Simulation summary

| Crystal | Symmetry | System | Method | Remark | Formation energy [eV/atom] | measured |
|---|---|---|---|---|---|---|
| cubic ScN | - | - | PBE | - | -1.94 | formation enthalpy = -75 kcal/mol (298 K) |
| Co6VTiN2 | Fm-3m, no. 225 | - | PBE | doubtful: it includes the strain energy of another functional's geometry | -0.03 | - |
| Cd2Pt5Pd7Li2 | I-42m, no. 121 | - | PET-OMat-S (machine-learned potential) | - | -0.28 | - |
| BiSbSe2Te | P2/m, no. 10 | 2D sheet, 1 layer thick | PBEsol+D3(BJ) | doubtful: it includes the strain energy of another functional's geometry | -0.12 | - |
| Janus PtSSe | P3m1, no. 156 | 2D sheet, 1 layer thick | SevenNet-0 (machine-learned potential) | doubtful: it includes the strain energy of another functional's geometry | -0.35 | - |
| NbP | I4_1md, no. 109 | - | MACE-MPA-0 (machine-learned potential) | - | -0.98 | - |
| tetragonal ZrO2 | - | - | SevenNet-l3i5+D3(BJ) (machine-learned potential) | - | -3.38 | ZrO2 (monoclinic, P21/c): formation enthalpy = -258.5 kcal/mol, or -3.737 eV/atom (298 K) |
| TiSc3N4 | Pm-3m, no. 221 | - | LDA | - | -2.29 | - |